1. Zr<sub>4</sub>Ag<sub>3</sub> (I4/mmm, tetragonal): r2SCAN meta-GGA absorption cross section per unit volume of a small sphere in water from 400 to 700 nm 13 μm²/μm³, absorption cross section per unit volume of a small sphere in water from 700 to 1350 nm 4.5 μm²/μm³